First-principles data

With r2SCAN on r2SCAN+rVV10 geometries, we obtain for a surface Mo atom (bonded to H and 10 Mo, and to Si of the adsorbate; level with the adsorbate-free surface's top heavy atom; one of 4 alike) beside intact adsorbed Si2H6 on bare (110)-oriented molybdenum surface (0.89 nm⁻² coverage) (remark: partly dissociated, with a bond stretched by over 18%; at best metastable, as a reacted form is lower) a Bader charge of Mo (ground state) of 0.14 e, a Bader charge of Mo (with the core hole, counting its charge) of -0.33 e and a range of the initial-state Mo 3d5/2 shifts over the like atoms (highest less lowest) of 0.14 eV. With r2SCAN + one-dimensional multiphonon theory with HSE06 coupling, we obtain for Pd on Si's site in alpha-quartz SiO2 in P3221 (net spin 2 μB at charge 0 and 1 μB at charge -1, in a metastable form at charge -1) (remark: the spin is unsure; a lower state was found; from an extrapolated curve; other routes probably dominate; such values missed their lab check badly, and real capture can be far faster) a direct multiphonon capture cross-section at 300 K (hole capture at charge -1) of 9.1e-19 cm². Calculations on RuO4 adsorbed on monolayer MoS2 (freestanding) (molecular adsorption, coverage 0.72 nm⁻²) with r2SCAN+rVV10 (remark: not checked against measurements) yield an adsorption energy (negative if bound) of -0.39 eV. Calculations on the silver interstitial (Ag_i) in diamond-cubic germanium in No. 227 (in the lowest-lying minimum on its diffusion path) with r2SCAN meta-GGA (remark: this method missed its lab check) yield an isotropic principal value of the elastic dipole (positive if it expands the crystal) (charge +1, Fermi level at the valence band top) of 8.6 eV. Calculations on the Σ51 (551)[1-10] symmetric tilt grain boundary in fluorite CoSi2 with PBEsol + Landauer transport (remark: the same calculation in r2SCAN missed its lab check on pure metals' clean boundaries; may include another fault beside the boundary; a lower structure may exist; may depend on the cell's size) yield a specific resistance of 2.02 fΩ m², a mean electron reflection probability of 62.0 % and a Landauer conductance per area of 0.3070 ×10¹⁵ S/m². With rev-vdW-DF2, we obtain for adsorbed O atom on I-precovered Ru(0001), I precoverage 5.9 × 10¹⁴ cm⁻² (A = 1.02 nm²) a shortest bond from adsorbate O to surface Ru of 1.95 Å. Calculations on a free-standing ZrO2 slab (parent phase: tetragonal P42/nmc, orientation: (110), cation layers: 6) (Miller indices referred to a 3.6 × 3.6 × 5.2 Å cell, under -1.5% biaxial strain, clean surfaces) with HSE06 on r2SCAN+rVV10 geometries (remark: this method missed its lab check; it may have no barrier to the lower form; only metastable; the k-mesh can miss a band edge) yield an ionisation energy (from the bulk band edge, mean of both faces) of 8.96 eV. With r2SCAN+rVV10//rev-vdW-DF2, we obtain for the dissociation of adsorbed HBr into adsorbed Br and H on Al/Sc-terminated Al3Sc(111) (remark: the same calculation in rev-vdW-DF2 missed its lab check; the saddle is mainly another motion than the bond's breaking) an activation barrier from the adsorbed reactant of 0.01 eV and an energy of the transition state relative to the gas-phase reactant of -0.41 eV. Calculations on the Si primary knock-on atom (PKA) in silicon (Si) in No. 227 ([-1 -0.32 -0.49] recoil in a 144-atom cell at 0 K, 4-fold Si coordination, launched 54° from the vector to a bonded neighbour, initial line of flight passing 0.6 Å from the Si atom 4.5 Å ahead) with r2SCAN molecular dynamics yield a farthest excursion of the struck atom (after a recoil of 6.91 eV) of 2.06 Å, a farthest excursion of the struck atom (after a recoil of 8.29 eV) of 2.41 Å, a farthest excursion of the struck atom (after a recoil of 9.95 eV) of 2.75 Å, a farthest excursion of the struck atom (after a recoil of 11.9 eV) of 3.10 Å, a farthest excursion of the struck atom (after a recoil of 14.3 eV) of 3.74 Å and a farthest excursion of the struck atom (after a recoil of 15.7 eV) of 4.99 Å. With RPBE//rev-vdW-DF2, we obtain for the Langmuir–Hinshelwood step WOF4* + AlH2* → WOF3* + AlH2F* on W(110) an activation barrier from the separately adsorbed reactants of 0.41 eV. With HISS + transition-state theory with a kT/h prefactor, we obtain for regular O site near the interface between amorphous InGa3Zn2O8 and amorphous HfO2 on top of it (0.1 Å into the amorphous HfO2 from interface 2, total charge +1, reaction: O-H → H on another O, sought towards the channel's middle) (remark: one path at one site in one model; not checked against measurements) a log10 of the zero-point-corrected reverse rate per second (at 125 °C) of 7.0 and a log10 of the zero-point-corrected reverse rate per second (at 400 °C) of 9.6. Calculations on the reaction SiH2N(C(CH3)(NCH3))(CH3)* → Me-amd* + SiH2* on Si-terminated IrSi(011) (axes b < a < c) (Me-amd: N,N'-dimethylacetamidinate) with harmonic transition-state theory on r2SCAN+rVV10//rev-vdW-DF2 (remark: the same calculation in rev-vdW-DF2 missed its lab check on barriers) yield a log10 of the forward rate constant in s⁻¹ (200 °C) of 7.5, a log10 of the forward rate constant in s⁻¹ (300 °C) of 8.4, a log10 of the forward rate constant in s⁻¹ (400 °C) of 9.0 and a log10 of the backward rate constant in s⁻¹ (300 °C, per site at unit coverages) of 7.3. Calculations on the reaction Mo((CH3)3CN)2(N(CH3)2)2(g) + 4 SiH2I2(g) → MoSi2(s) + 2 CH3C(CH2)CH3(g) + 2 SiI4(g) + 2 CH3NCH2(g) + 6 H2(g) + N2(g) with RPBE//rev-vdW-DF2 (remark: this method missed its lab check, putting depositions too far uphill) yield an electronic reaction energy of 1.48 eV, a reaction free energy with each gas at 1 bar (200 °C) of -4.18 eV, a reaction free energy with each gas at 1 bar (300 °C) of -5.18 eV and a reaction free energy with each gas at 1 bar (400 °C) of -6.19 eV. With ωB97X-D3(BJ), we obtain for gaseous Ni(allyl)⁺ (singlet, cation of: (allyl)nickel) a zero-point energy of 1.937 eV. Calculations on S substitution for Ti at the (011) TB of C54 TiSi2 (solute coverage of one atom per 1.13 nm², a < b < c setting) with GGA-PBEsol (remark: not checked against measurements) yield a segregation energy from a substitutional site in bulk TiSi2 (negative if bound) (most stable site) of -0.76 eV. Calculations on an O atom (neighbours In at 2.05 Å (which has 5 O), In at 2.14 Å (6 O), In at 2.20 Å (6 O)) in a-In–Ga–Zn–O with cation ratio In:Ga:Zn = 2:1:1 (pristine, quenched model 1, 1 eV broadening, energies calibrated against the measured ZnO peak) with LAK with a full core hole on r2SCAN geometries (remark: not checked against measurements; a learned potential made the glass) yield a peak cross-section of the O K-edge absorption (1st of 3 peaks) of 1.16 Mb, a peak cross-section of the O K-edge absorption (2nd of 3 peaks) of 0.64 Mb and a peak cross-section of the O K-edge absorption (3rd of 3 peaks) of 0.39 Mb. With HSE06 on r2SCAN geometries, we obtain for interstitial H (charge 0; as H on metal; nearest metals Zn at 1.8 Å, Ga at 2.7 Å, Zn at 2.9 Å, In at 2.9 Å and In at 3.2 Å) in a-In–Ga–Zn–O with cation ratio In:Ga:Zn = 1:1:2 (remark: not checked against measurements; a learned potential made the glass; the structure isn't a minimum in HSE06; this form is never the stable one in HSE06) a standard deviation of the whole ESR pattern from In, Ga and H hyperfine splittings of 20.7 mT, a standard deviation of the whole ESR pattern from In, Ga and H hyperfine splittings (without the nucleus that adds most) of 4.9 mT and a participation ratio of the spin (as a share of a cell of about 160 atoms) of 0.027. Calculations on an In atom (bonded to 5 O; 3.94 Å from the defect) at interstitial H (charge +1; as a hydroxyl; nearest metals Ga at 2.5 Å, Zn at 2.6 Å, In at 2.7 Å, In at 2.9 Å and In at 3.1 Å) in a-In–Ga–Zn–O with cation ratio In:Ga:Zn = 3:1:1 with LAK on r2SCAN geometries (remark: such values missed their lab check, which had only other elements; a learned potential made the glass) yield a quadrupole coupling C_Q of ¹¹⁵In of 151 MHz. With RPBE//rev-vdW-DF2, we obtain for the reaction TaF5* + H* → TaF4* + HF* on N-terminated ε-TaN(10-11) (remark: a lower path, on which other bonds change too, may exist; only an estimate, as no saddle converged; a reactant or product has no intact minimum) an activation barrier from the separately adsorbed reactants of 3.07 eV. With transition-state theory on HSE06-D3(BJ)//r2SCAN+rVV10 (no better than guessing on published processes), we obtain for the initial uptake of GeCl4 with no inhibitor on adsorbate-free Si(100) with dimers buckled in a p(2×2) pattern relative to a-SiO2 (OH coverage 4.1 nm⁻²) (precursor gas at 10 Pa) (remark: r2SCAN+rVV10 missed its lab check on sticking probabilities; first steps on ideal surfaces, not a film's selectivity; one patch of a glass that a learned potential made; the reference surface relaxed to a lower form; the slab has a lower form; this approach missed its lab check on selectivity; uptake on SiO2 may be too high; uptake on bare Si may be too low) a log10 of the uptake rate on bare Si over that on SiO2 (400 °C) of 7.1, a log10 of the uptake rate on bare Si over that on SiO2 (500 °C) of 6.4 and a log10 of the uptake rate on bare Si over that on SiO2 (600 °C) of 5.8. With r2SCAN+rVV10, we obtain for a substrate-free TiO2 film (tetragonal rutile, P42/mnm) with (101) orientation and 6 layers of cations ((2×1) cell, 2 HCl(ads)/50 Å² on each side) (remark: not checked against measurements; sensitive to the arrangement of H; the k-mesh can miss a band edge) an ionisation energy (mean of both faces) of 8.11 eV, an electron affinity (mean of both faces) of 5.65 eV and a computed band gap (counting any surface states) of 2.46 eV. With ωB97M-V//ωB97X-D3(BJ), we obtain for gaseous Mo(NtBu)H2 (name: (tert-butylimido)dihydridomolybdenum) a Mo 4d share of the orbital emptied by vertical ionization of 69 %, a Mo 5s share of the orbital emptied by vertical ionization of 22 % and a root-mean-square radius of the orbital emptied by vertical ionization of 1.4 Å. With transition-state theory on ωB97M-V//r2SCAN+rVV10, we obtain for the reaction SiH2Cl2(g) → SiH2Cl* + Cl* (dissociative adsorption) at the two atoms of one dimer (bare Si and bare Si) on otherwise H-covered Si0.5Ge0.5(001)-2×1 (2.46 nm² cell) (remark: r2SCAN+rVV10 missed its lab check on barriers; one random arrangement of the alloy) a log10 of the rate constant of crossing the barrier in s⁻¹ (from the adsorbed state, 800 °C) of 11.1 and a log10 of the rate constant of crossing the barrier in s⁻¹ (from the adsorbed state, 1000 °C) of 11.2. Calculations on the elementary step AlHI2* + * → AlI2* + H* on Cu(111) with harmonic transition-state theory on rev-vdW-DF2 (remark: this method missed its lab check on barriers) yield a log10 of the forward rate constant in s⁻¹ (200 °C) of 10.2, a log10 of the forward rate constant in s⁻¹ (300 °C) of 10.7, a log10 of the forward rate constant in s⁻¹ (400 °C) of 11.0, a log10 of the backward rate constant in s⁻¹ (300 °C, per site at unit coverages) of 12.0 and a log10 of the reaction probability per collision from the gas (300 °C) of 0.0.